BeHg3S4 (space group R3m)
functional: evGW0@r²SCAN
calculated E_gap: 0.88 eV

orthorhombic La₄Ni₄Ge₂AsP (space group Imm2, orthorhombic)
functional: MS-B86bl
calculated E_gap: 0.00 eV

monoclinic strontium bismuth oxide SrBiO₃ (space group P2₁/c, monoclinic), shear strain of +2.25% between the [100] and [010] directions
functional: r²SCAN+D3(BJ)
calculated E_gap: 0.83 eV

monoclinic chromium carbide Cr₆C₅ (space group C2/m, monoclinic)
functional: HSE06
calculated E_gap: 0.00 eV

tetragonal CS₂ (space group P4₂/mnm, tetragonal), under 3 GPa
functional: HSE06+D3
calculated E_gap: 3.12 eV

monoclinic intermetallic TiTa₂W₈ (space group C2/m, monoclinic)
functional: HSE06
calculated E_gap: 0.00 eV

orthorhombic InB₃N₂P₂ (space group Pmm2, orthorhombic), (010) plane strained biaxially by +1.5%
functional: r²SCAN+rVV10
remark: doubtful: the gap is so narrow that the bands may be crossed or inverted
calculated E_gap: 0.06 eV

CdZn5O6 (space group P3m1), on the lattice of CuZn5O6
functional: HSE06
calculated E_gap: 1.66 eV

monoclinic C₈H₆Se₂ (space group P2₁/c, monoclinic)
functional: HSE06+D3
calculated E_gap: 3.28 eV

hexagonal PF₃ (space group P6₃, hexagonal), under 1 GPa
functional: optB88-vdW
calculated E_gap: 5.78 eV

tetragonal ordered Ge₀.₅Si₀.₅O₂ (space group I4₁md, tetragonal), (001) plane strained biaxially by +3%
functional: r2SCAN
calculated E_gap: 3.71 eV

orthorhombic intermetallic Ti₈Co₃Cu (space group C222, orthorhombic)
functional: r2SCAN
calculated E_gap: 0.00 eV